DFT results

ZnCoTe2 [P-3m1, #164], (10-10) face, 14.5 Å thick film | DFT (PBEsol) | mean distance to the nearest neighbour: 2.584 Å | distance between the film's outermost nuclei: 13.38 Å | shortest distance between two atoms: 2.515 Å
ZnHgSe2 [R3m, #160], (11-20) face, 6.2 Å thick film | DFT (r2SCAN) | mean distance to the nearest neighbour: 2.465 Å | distance between the film's outermost nuclei: 4.736 Å | shortest distance between two atoms: 2.400 Å
Pb2MoZrHf2 [Immm, #71], (001) face, 15.1 Å thick film | DFT (PBEsol) | mean distance to the nearest neighbour: 2.907 Å | distance between the film's outermost nuclei: 12.67 Å | shortest distance between two atoms: 2.809 Å
t-Te, (0001) face, 6.0 Å thick film | DFT (PBEsol) | mean distance to the nearest neighbour: 3.022 Å | distance between the film's outermost nuclei: 3.452 Å | shortest distance between two atoms: 3.022 Å